Simulation summary

orthorhombic Mg7NiTa16O48 (Fmmm) by HSE06 -> cell volume per atom 11.4 Å³/atom
monoclinic Zn3Te2Se (Cc) by HSE06 -> theoretical minimum vertical gap between the valence and conduction bands 2.22 eV, theoretical band gap with SOC 1.98 eV